At the r2SCAN level, B2 ruthenium monosilicide (-3% uniaxial strain parallel to [001]) (remark: doubtful) shows a DOS within ~0.2 eV of E$_{F}$ of 0.111 states/eV per atom. According to r2SCAN+D3(BJ)+SOC, Ta3NbC4 (Pm-3m) (remark: doubtful) has a DOS within ~0.2 eV of E$_{F}$ of 0.323 states/eV per atom. According to PBEsol, TiZn$_{2}$Ge (P4/mmm) has a DOS within ~0.2 eV of E$_{F}$ of 0.334 states/eV per atom and a mean magnitude of the group velocity on the Fermi surface of 6.046 10⁵ m/s. According to PBE, Zn3Pt3Si2 (Pmmm) (at 12 GPa) has a DOS within ~0.2 eV of E$_{F}$ of 0.268 states/eV per atom. According to LAK, LiNiO$_{2}$ (lithium nickel dioxide) (P4/mmm) has a DOS within ~0.2 eV of E$_{F}$ of 0.550 states/eV per atom and a mean magnitude of the group velocity on the Fermi surface of 3.850 10⁵ m/s. At the RPBE level, B2 nickel monoaluminide shows a DOS within ~0.2 eV of E$_{F}$ of 0.434 states/eV per atom. According to r2SCAN, CsCl-type CaHg (remark: doubtful) has a DOS within ~0.2 eV of E$_{F}$ of 0.604 states/eV per atom and a mean magnitude of the group velocity on the Fermi surface of 7.674 10⁵ m/s. According to PBE, Mn$_{3}$RhN (Pm$\bar{3}$m) (under an applied pressure of 12 GPa) has a DOS within ~0.2 eV of E$_{F}$ of 1.298 states/eV per atom. According to optB88-vdW, rock-salt HfN (Fm-3m) (-1.2% biaxial strain in the (001) plane) has a DOS within ~0.2 eV of E$_{F}$ of 0.293 states/eV per atom, a mean magnitude of the group velocity on the Fermi surface of 11.18 10⁵ m/s, an E$_{strain}$ of 7.204 meV atom⁻¹ and an average of the two in-plane principal stresses (tension taken as positive) of -8.741 GPa. According to WC, WReO$_{6}$ (P4/mmm) (+3% equibiaxial strain in (110), other strain components zero) has a DOS within ~0.2 eV of E$_{F}$ of 0.176 states/eV per atom, an E$_{strain}$ of 41.86 meV atom⁻¹ and an average of the two in-plane principal stresses (tension taken as positive) of 15.22 GPa. At the r2SCAN level, B1 lanthanum monoarsenide (under an applied pressure of 1 GPa) (remark: doubtful) shows a DOS within ~0.2 eV of E$_{F}$ of 0.051 states/eV per atom. At the r2SCAN level, TaNbN$_{2}$ (P4/mmm) (remark: doubtful) shows a DOS within ~0.2 eV of E$_{F}$ of 0.464 states/eV per atom. According to PBE, SrSnNbTiO$_{6}$ (F$\bar{4}$3m) (under biaxial strain of -0.75% in the (001) plane) has a DOS within ~0.2 eV of E$_{F}$ of 0.264 states/eV per atom, an E$_{strain}$ of 1.743 meV atom⁻¹ and an average of the two in-plane principal stresses (tension taken as positive) of -2.683 GPa. According to PBEsol, TiW$_{2}$S$_{3}$Se$_{3}$ (P3m1) has a DOS within ~0.2 eV of E$_{F}$ of 0.339 states/eV per atom. At the PBE level, Pt$_{3}$Zn$_{3}$Sn$_{2}$ (Pm) (-0.8% uniaxial strain parallel to [010]) shows a DOS within ~0.2 eV of E$_{F}$ of 0.406 states/eV per atom, an E$_{strain}$ of 0.160 meV atom⁻¹ and a uniaxial stress (+ tensile, − compressive) of -0.344 GPa. According to LDA, Ba2ZrMoO6 (Fm-3m) (-3.6% uniaxial strain along [111]) has a DOS within ~0.2 eV of E$_{F}$ of 0.372 states/eV per atom, an E$_{strain}$ of 12.92 meV atom⁻¹ and a uniaxial stress (+ tensile, − compressive) of -8.697 GPa. Experimentally, MnSi (P213) has an ordered moment of 0.4 μB (B20, for Mn, approximate, low-temperature helical phase). At the optB88-vdW level, B20 manganese silicide shows a DOS within ~0.2 eV of E$_{F}$ of 0.681 states/eV per atom, a degree of spin polarisation around E$_{F}$ of -39.73 % and a largest local spin magnetic moment μ$_{spin}$ of 0.956 Bohr magnetons. According to PBEsol, epsilon-Ag$_{3}$Sn (Pmmn) (+2.4% equibiaxial strain in (010), other strain components zero) has a DOS within ~0.2 eV of E$_{F}$ of 0.290 states/eV per atom. At the RPBE level, BiAlPAs (Pmm2) (remark: doubtful) shows a DOS within ~0.2 eV of E$_{F}$ of 0.160 states/eV per atom. At the PBEsol level, LaMnSi$_{2}$ (P4/mmm) shows a DOS within ~0.2 eV of E$_{F}$ of 0.806 states/eV per atom and a mean magnitude of the group velocity on the Fermi surface of 2.943 10⁵ m/s. At the PBEsol level, an atomically thin sheet of TaSSe (isotropic in-plane strain of +1%) shows a DOS within ~0.2 eV of E$_{F}$ of 0.796 states/eV per atom, an E$_{strain}$ of 2.643 meV atom⁻¹ and an average in-plane stress σ$_{2D}$ (+ tensile, − compressive) of 1.448 N/m. According to PBE, PbSiGe$_{2}$ (Pmm2) (+1.6% uniaxial strain parallel to [100]) has a DOS within ~0.2 eV of E$_{F}$ of 0.073 states/eV per atom, an E$_{strain}$ of 1.583 meV atom⁻¹ and a uniaxial stress (+ tensile, − compressive) of 1.147 GPa. At the LDA level, Hf4PtSi3 (Pm) (+4.5% biaxial strain in the (001) plane) shows a DOS within ~0.2 eV of E$_{F}$ of 0.625 states/eV per atom. According to rev-vdW-DF2, AlBCS (P3m1) has a DOS within ~0.2 eV of E$_{F}$ of 0.289 states/eV per atom and a mean magnitude of the group velocity on the Fermi surface of 6.482 10⁵ m/s. According to r2SCAN+D3(BJ), CaTl$_{2}$Si$_{2}$ (P4mm) (under biaxial strain of +0.5% in the (110) plane) (remark: doubtful) has a DOS within ~0.2 eV of E$_{F}$ of 0.213 states/eV per atom. According to PBEsol, HfTaC (P3m1) has a DOS within ~0.2 eV of E$_{F}$ of 0.959 states/eV per atom and a mean magnitude of the group velocity on the Fermi surface of 2.938 10⁵ m/s. According to GFN1-xTB (tight binding), Ge (Ia-3) (at 2 GPa) has a DOS within ~0.2 eV of E$_{F}$ of 0.171 states/eV per atom. At the rSCAN level, HfMoN$_{2}$ (P$\bar{6}$m2) shows a DOS within ~0.2 eV of E$_{F}$ of 0.572 states/eV per atom and a mean magnitude of the group velocity on the Fermi surface of 2.921 10⁵ m/s. According to r2SCAN, Ag3Cu3Sn2 (P-6m2) has a DOS within ~0.2 eV of E$_{F}$ of 0.253 states/eV per atom. At the LAK level, Fe$_{2}$CoMn (R3m) shows a DOS within ~0.2 eV of E$_{F}$ of 0.643 states/eV per atom, a mean magnitude of the group velocity on the Fermi surface of 3.800 10⁵ m/s, a degree of spin polarisation around E$_{F}$ of -47.02 % and a largest local spin magnetic moment μ$_{spin}$ of 3.013 Bohr magnetons. At the PBEsol level, TiTaSiGe (Pmmm) shows a DOS within ~0.2 eV of E$_{F}$ of 0.481 states/eV per atom. According to PBE, La$_{2}$MnAlO$_{6}$ (P4/mmm) (remark: doubtful) has a DOS within ~0.2 eV of E$_{F}$ of 0.153 states/eV per atom and a degree of spin polarisation around E$_{F}$ of -21.16 %.